First-principles data

monoclinic Hf₀.₅Zr₀.₅O₂ of space group P21/c doped with V at a 6.25% cation-site fraction and N at a 3.12% anion-site fraction, zero pressure, one Hf₁₅Zr₁₅V₂O₆₂N₂ SQS / r2SCAN+rVV10 / effective coordination number of vanadium 3.1 / average bond length l_av of V 1.771 Å / effective coordination number of hafnium 6.7 / average bond length l_av of Hf 2.128 Å / effective coordination number of zirconium 6.7 / average bond length l_av of Zr 2.137 Å